DFT results

HfTlLiCl6 (P-31c) by r2SCAN+rVV10 → mean atoms-in-molecules (AIM) basin volume for Li 3.6 Å3, mean atoms-in-molecules (AIM) basin volume for Tl 32.6 Å3, mean atoms-in-molecules (AIM) basin volume for Hf 11.5 Å3, mean atoms-in-molecules (AIM) basin volume for Cl 32.5 Å3